First-principles data

When O6Ra2SeZn (space group Fm-3m, #225) (using the Ra2ZnTeO6 cell parameters) is calculated with PBEsol, the density of states N(E) averaged over approximately EF ± 0.2 eV is 0.476 states/eV per atom.

We ran PBEsol on BrClSr (space group F-43m, #216) and found that its bulk modulus is 34 GPa.